Compound, Space group, System, Theory, Remark, Result
hydroxylated beta-Ga2O3 (010) surface with 5.8 terminal and 5.8 bridging OH groups per square nanometre, -, "reaction O-H* + GaMe3 → O-GaMe2* + CH4 (first ligand exchange), periodic surface cell, 1.37 nm²", r2SCAN+rVV10, -, length of the newly formed Ga-O bond in the product 1.93 Å
CrB-type calcium monosilicide, "Cmcm, #63", -, r2SCAN meta-GGA, not checked against measurements, "ballistic conductance per unit area across the (111) plane 0.273 ×10¹⁵ S/m²; mean ballistic G/A, averaged over all planes 0.242 ×10¹⁵ S/m²"
N-Si2Ga dangling bond near the polar GaN/Si3N4 interfaces, -, "1.4 Å into the amorphous Si3N4 from interface 1, the Ga face, (0001), of GaN against Si3N4, total charge 0, reaction: N• + H2 → N-H + H", LC-ωPBE, one path at one site in one model; the dangling bond's spin starts on another atom; not checked against measurements, Ea (forward) 0.71 eV; energy of the transition state relative to the final state 0.81 eV; ΔE = E_final − E_initial -0.11 eV
intergranular diffusion of Ga along the Σ9 (221)[1-10] symmetric tilt boundary in fcc Al, -, -, r2SCAN meta-GGA, this method missed its lab check, "Q ∥ [1-10] (incl. any defect formation) 0.82 eV; Q ∥ [11-4] (incl. any defect formation) 0.91 eV; activation energy in the easiest direction minus the bulk value -0.59 eV; Qgb,min − Q_bulk + E_seg -0.81 eV"
amorphous In-Ga-Zn oxide (In:Ga:Zn = 5:1:6), -, "Ga atom (bonded to 4 O; 3.32 Å from the defect) at interstitial H (charge +1; as a hydroxyl; nearest metals Zn at 2.6 Å, Zn at 2.6 Å, In at 2.6 Å, Zn at 2.8 Å and Zn at 2.8 Å)", r2SCAN meta-GGA, such values missed their lab check; a learned potential made the glass; includes a lasting rearrangement of the glass, C_Q(⁷¹Ga) 17.8 MHz; quadrupole asymmetry parameter η 0.47
reaction Co(iPr-amd)2(g) + 2/3 Si3H8(g) → CoSi2(s) + 2 CH3CCH(g) + 4 CH3CN(g) + C2H4(g) + 23/3 H2(g), -, "iPr-amd: N,N'-diisopropylacetamidinate", r2SCAN+rVV10//rev-vdW-DF2, "this method missed its lab check, putting depositions too far uphill", reaction energy from total electronic energies 10.24 eV; reaction Gibbs energy at 200 °C with all gaseous species at partial pressures of 1 bar -0.46 eV; reaction Gibbs energy at 300 °C with all gaseous species at partial pressures of 1 bar -2.32 eV; reaction Gibbs energy at 400 °C with all gaseous species at partial pressures of 1 bar -4.18 eV
coherently strained Ag on Pd(110), -, 1 ML coverage, r2SCAN+rVV10, the slab's magnetism may be an artefact, "E_vac − EF 4.45 eV; shortest adlayer–Pd(substrate) interatomic distance, first adlayer 2.78 Å; mean Bader charge per first-layer atom 0.09 e; absolute Hirshfeld spin moment per atom of the top layer 0.01 μ_B; surface-layer d-band centre with respect to the Fermi level -3.75 eV"
corundum (alumina), -, "aluminum self-interstitial, charge 0, spin 1/2, about C3 symmetry, nucleus: O with 3 Al at 1.75 to 1.80 Å, 2.94 Å from the atom with the most spin, mean of 3 alike", HSE06 hybrid DFT, the state is in doubt, ¹⁷O principal hyperfine coupling constant (smallest in magnitude) -34.7 MHz; principal component of A(¹⁷O) with the second-largest magnitude -35.1 MHz; ¹⁷O A-tensor eigenvalue of largest magnitude -56.2 MHz; core spin-polarisation contribution to A_iso(¹⁷O) 4.98 MHz
β-ZrF4(100) plus one ZrF4 formula unit, -, "reaction Zr(C2H5)2* + F* + C2H6(g) → Zr(C2H5)3* + HF(g) at the added Zr atom (originally bonded to 6 F), 1.54 nm^2 surface supercell", r2SCAN+rVV10, not checked against measurements, ligand-uptake reaction energy 3.33 eV
gas-phase reaction RhCp(C2H4)(CO) → RhCp(CO) + C2H4, -, -, CCSD(T)//PBE0-D3(BJ), not checked against measurements; a ground state's spin is unsure, enthalpy of bond dissociation at 298 K 206.5 kJ mol⁻¹
amorphous SiO2 with an orthorhombic Hf0.5Zr0.5O2(100) overlayer, -, "O atom (bonded to 1 Si at 1.61 Å, 1 Zr at 2.07 Å and 1 Hf at 2.46 Å; 0.5 Å from the defect's centre; 0.1 Å into the orthorhombic Hf0.5Zr0.5O2 from the interface) at an O vacancy (charge +2; 0.3 Å into the orthorhombic Hf0.5Zr0.5O2 from the interface) in a stack", PBEsol ΔSCF on HSE06 geometries, atoms' shifts narrowly missed their lab check; one small model of the interface; the alloy is an ordered stand-in; includes a wider rearrangement of the stack; atoms move off their sites; the defect has rebonded away from its first site; not converged with the cell's size, change in the same atom's O 1s binding energy on introducing the defect 0.81 eV; contribution of initial-state effects to the oxygen 1s XPS shift compared with the same atom without the defect 0.81 eV
gaseous InEt2, -, name: diethylindium, ωB97M-V//ωB97X-D3(BJ), -, In(5p) character of the hole left by vertical ionisation 40 %; In(5s) character of the hole left by vertical ionisation 23 %; C(2p) character of the hole left by vertical ionisation 22 %; H(1s) character of the hole left by vertical ionisation 4 %; weight of the vertical-ionisation hole orbital outside the span of the occupied free-atom shells 7 %; RMS radius of the orbital vacated by vertical ionization 2.1 Å
freestanding monolayer 2H-WS2 with CH2 at the S site, -, -, rev-vdW-DF2, -, most stable charge state for EF at midgap 0.00 e
gas-phase reaction BH2(SMe) → BH + MeSH, -, -, r2SCAN-D4//PBE0-D3(BJ), not checked against measurements; the saddle lies below the separated products; the program warned about an electronic state, enthalpy of activation at 298 K (one step) 401.1 kJ mol⁻¹
rutile MgF2, P42/mnm, interstitial Zn, r2SCAN with HSE06 band edges, a further charge may be stable; a lower state may be missing; the guest may have taken a host atom's site, max. stable charge state q 2 e
copper–ligand bond scission Cu(CH3CH(CH2)NC(CH3)NCH(CH3)CH3)* → Cu* + CH3CH(CH2)NC(CH3)NCH(CH3)CH3* on Al-terminated θ-CuAl2(001), -, -, harmonic transition-state theory on RPBE//rev-vdW-DF2, the saddle has no imaginary mode on a rigid slab; the surface itself rearranges, base-10 logarithm of the forward reaction rate constant in s⁻¹ at 200 °C 4.5; base-10 logarithm of the forward reaction rate constant in s⁻¹ at 300 °C 5.9; base-10 logarithm of the forward reaction rate constant in s⁻¹ at 400 °C 6.8
LaPd2As2, I4/mmm, r2SCAN structure, r2SCAN + Boltzmann transport with a constant relaxation time, this method missed its lab check on Hall coefficients for a constant mean free path, "ordinary low-field Hall coefficient RH for B ∥ a at 295 K (negative for electrons) 1.84 ×10⁻¹⁰ m³/C; low-field ordinary RH (295 K, H ∥ c) 0.582 ×10⁻¹⁰ m³/C; direction-averaged ordinary low-field Hall coefficient RH at 295 K (negative for electrons) 1.42 ×10⁻¹⁰ m³/C"
reaction SiH2BrI(g) → SiHBrI(g) + H(g), -, -, PBE0-D3(BJ)//ωB97X-D3(BJ), not checked against measurements, bond dissociation energy D_0 3.53 eV
reaction CH3NCCH* + O* → CH2NCCH* + OH* on the Ru(10-11) surface, -, -, rev-vdW-DF2, -, "breaking C-H bond distance at the TS 1.60 Å; H-O bond length in the transition state (forming bond) 1.11 Å; abs(ν_imag) at the TS, rigid slab 786 cm-1; net atomic Bader charges summed over the adsorbate in the transition state -1.38 e; ZPVE correction to the forward barrier height -0.15 eV"
gaseous dmap, -, name: 1-dimethylamino-2-propoxyl radical, ωB97M-V without VV10//ωB97X-D3(BJ), -, permanent electric dipole moment 2.08 D
O_3≡Si• defect near the SiO2/Si(001) interface (model 3), -, "3.6 Å into the amorphous SiO2 from interface 2, total charge 0, reaction: Si• + NH3 → Si-NH2 + H", HISS, one path at one site in one model; the bonds that change differ from those named; the products have a lower arrangement; not checked against measurements, energy of the reaction-path end point relative to the neutral dangling bond and NH3 at infinite separation -0.19 eV
hydrogen-free silicon oxycarbide glass with 9 atomic percent carbon (simulated as Si42C10O64), -, "one Kr atom, transition state with closest guest–host pair Kr···O at 2.66 Å, in one cell's bottleneck, bounded by a ring of 9 Si plus 9 O and centred 2.46 Å from the nearest atom of the glass without the guest", r2SCAN+rVV10, the glass is a bond-switching model, krypton partial charge from Bader analysis 0.02 e; largest single-atom displacement of the glass network 0.35 Å; glass strain energy 0.37 eV
pristine InP (110) facet, -, "F atom (bonded to P of the surface) of reacted XeF2 (split into Xe (with no bond to the surface), F (on P) and F (on In)), coverage = 0.68/nm2", r2SCAN ΔSCF on r2SCAN+rVV10 geometries, "its lab check passed, but had no case like this; other products may be lower", F 1s XPS peak position on a binding-energy scale zeroed at the adsorbate-free surface's vacuum level and calibrated with one measured line 690.80 eV
free-standing (101) slab of monoclinic (P21/c) HfO2 with 8 cation layers, -, H2O uptake: 2 per 41 Å² per face, one-shot HSE06 on r2SCAN+rVV10 orbitals and geometries, not checked against measurements; sensitive to the arrangement of H; the k-mesh can miss a band edge, "ionisation energy (mean of both faces) 7.88 eV; depth of the conduction band minimum below the vacuum level, averaged over both faces 1.77 eV; theoretical bandgap energy (counting any surface states) 6.1 eV"